compound & case & method & remark & shortest lattice parameter of the pseudocubic cell [angstrom] & pseudocubic lattice parameter b$_{pc}$, with a$_{pc}$ ≤ b$_{pc}$ ≤ c$_{pc}$ [angstrom] & length of the longest pseudocubic cell edge [angstrom] \\
\hline
tetragonal (P42/nmc) ZrO2 with La on 6.25% of the cation sites and compensating vacancies on 1.56% of the O sites & clamped to the polar phase's (001) plane at -1% biaxial strain, in its own lowest orientation, one quasi-random Zr30La2O63 cell & LDA & not checked against measurements & 4.991 & 5.082 & 5.187 \\
non-polar orthorhombic Hf$_{0.5}$Zr$_{0.5}$O$_{2}$ (space group Pbcn) doped with 18.8 cat.% Si & fully relaxed, single Hf$_{13}$Zr$_{13}$Si$_{6}$O$_{64}$ SQS & r2SCAN+rVV10 & not checked against measurements & 4.869 & 5.055 & 5.374 \\
Er-doped antipolar orthorhombic Pbca Hf$_{0.5}$Zr$_{0.5}$O$_{2}$ with 6.25% Er on the cation sites and 1.56% charge-compensating O vacancies on the O sites & fully relaxed, single Hf$_{15}$Zr$_{15}$Er$_{2}$O$_{63}$ SQS & r2SCAN & not checked against measurements & 5.042 & 5.107 & 5.261 \\
centrosymmetric orthorhombic (Pbcn) Hf$_{0.5}$Zr$_{0.5}$O$_{2}$ with Y dopants on 3.12% and Ta dopants on 3.12% of the metal sites & fully relaxed, single Hf$_{15}$Zr$_{15}$YTaO$_{64}$ SQS & r2SCAN & not checked against measurements & 4.952 & 5.232 & 5.735 \\
non-polar orthorhombic HfO$_{2}$ (space group Pbcn) doped with 18.8 cat.% Ge & fully relaxed, single Hf$_{26}$Ge$_{6}$O$_{64}$ SQS & PBEsol & not checked against measurements & 4.839 & 5.103 & 5.593 \\
antipolar orthorhombic (Pbca) HfO2 with Si on 9.38% of the cation sites & stress-free, one quasi-random Hf29Si3O64 cell & r2SCAN+rVV10 & not checked against measurements & 4.965 & 5.040 & 5.171 \\
polar orthorhombic Hf$_{0.5}$Zr$_{0.5}$O$_{2}$ (space group 29) with a cation-site Ge fraction of 6.25% & in-plane lattice fixed to the polar phase's (001) plane at -2% biaxial strain, most stable orientation of this phase, one Hf$_{15}$Zr$_{15}$Ge$_{2}$O$_{64}$ special quasirandom structure & LDA & not checked against measurements & 4.877 & 5.110 & 5.222 \\
Sc-doped tetragonal (P42/nmc) Hf$_{0.5}$Zr$_{0.5}$O$_{2}$ with Sc on 6.25% of cation sites and compensating vacancies on 1.56% of O sites & in-plane lattice fixed to the polar phase's (111) plane at -3% biaxial strain, most stable orientation of this phase, one Hf$_{15}$Zr$_{15}$Sc$_{2}$O$_{63}$ special quasirandom structure & r2SCAN & not checked against measurements; the tetragonal cell is distorted, and is tetragonal only on average & 5.125 & 5.132 & 5.273 \\
monoclinic (P21/c) Hf0.5Zr0.5O2 with Se on 3.12% of the anion sites & fully relaxed, single Hf$_{16}$Zr$_{16}$O$_{62}$Se$_{2}$ SQS & PBEsol & not checked against measurements & 5.144 & 5.250 & 5.253 \\
In-doped tetragonal (P42/nmc) Hf$_{0.5}$Zr$_{0.5}$O$_{2}$ with In on 18.8% of cation sites and compensating vacancies on 4.69% of O sites & fully relaxed, single Hf$_{13}$Zr$_{13}$In$_{6}$O$_{61}$ SQS & r2SCAN+rVV10 & not checked against measurements; the tetragonal cell is distorted, and is tetragonal only on average; nearer to cubic than to tetragonal & 5.103 & 5.103 & 5.122 \\
antipolar orthorhombic Pbca HfO$_{2}$ with cation fractions of 12.5% indium and 12.5% tantalum & fully relaxed, single Hf$_{24}$In$_{4}$Ta$_{4}$O$_{64}$ SQS & PBEsol & not checked against measurements & 4.987 & 5.048 & 5.213 \\
Pca2₁ Hf$_{0.5}$Zr$_{0.5}$O$_{2}$ with 6.25% Ga on cation sites, compensated by vacancies on 1.56% of O sites & in-plane lattice fixed to the polar phase's (001) plane at -1% biaxial strain, most stable orientation of this phase, one Hf$_{15}$Zr$_{15}$Ga$_{2}$O$_{63}$ special quasirandom structure & r2SCAN+rVV10 & not checked against measurements & 4.977 & 5.091 & 5.191 \\
monoclinic (P21/c) Hf$_{0.5}$Zr$_{0.5}$O$_{2}$ with La on 6.25% and Si on 3.12% of cation sites and compensating vacancies on 1.56% of O sites & fully relaxed, single Zr$_{15}$Hf$_{14}$La$_{2}$SiO$_{63}$ SQS & PBEsol & not checked against measurements & 5.167 & 5.214 & 5.327 \\
tetragonal (P42/nmc) Hf0.5Zr0.5O2 with Lu on 6.25% of the cation sites and compensating vacancies on 1.56% of the O sites & clamped to the polar phase's (001) plane at -2% biaxial strain, in its own lowest orientation, one quasi-random Hf15Zr15Lu2O63 cell & PBEsol & not checked against measurements & 4.944 & 5.110 & 5.143 \\
monoclinic (P21/c) ZrO2 with Si on 6.25% of the cation sites & stress-free, one quasi-random Zr30Si2O64 cell & PBEsol & not checked against measurements & 5.142 & 5.159 & 5.345 \\
Ga-doped m-ZrO$_{2}$ (P21/c), 12.5 cat% Ga, with 3.12% compensating O vacancies & in-plane lattice fixed to the polar phase's (111) plane at +2% biaxial strain, most stable orientation of this phase, one Zr$_{28}$Ga$_{4}$O$_{62}$ special quasirandom structure & PBEsol & not checked against measurements & 4.937 & 5.145 & 5.304 \\